Calculated properties

MgIrIn (P42/mmc) by DFT (r2SCAN) -> quadrupole coupling size (Ir) 429 MHz, highest NQR line (Ir) 215 MHz
ZrOsP (P-62m) by DFT (r2SCAN) -> quadrupole coupling size (Os) 23.2 MHz, highest NQR line (Os) 11.8 MHz
Rb3AuPo (P63/m) by r2SCAN+rVV10 -> quadrupole coupling size (Au) 624 MHz, highest NQR line (Au) 312 MHz
Cs3KAu2Bi2 (Pm) by r2SCAN+rVV10 -> quadrupole coupling size (Au) 610 MHz, highest NQR line (Au) 306 MHz
ZrIrIn5 (P4/mmm) by DFT (r2SCAN) -> quadrupole coupling size (Ir) 125 MHz, highest NQR line (Ir) 62.3 MHz
ScNiPt6 (P4/mmm) by DFT (r2SCAN) -> quadrupole coupling size (Ni) 10.3 MHz, highest NQR line (Ni) 5.88 MHz
BaAu2Sn (R-3m) by DFT (r2SCAN) -> quadrupole coupling size (Au) 288 MHz, highest NQR line (Au) 144 MHz
Zr5Ti4Ir4 (I4/m) by DFT (r2SCAN) -> quadrupole coupling size (Ir) 326 MHz, highest NQR line (Ir) 169 MHz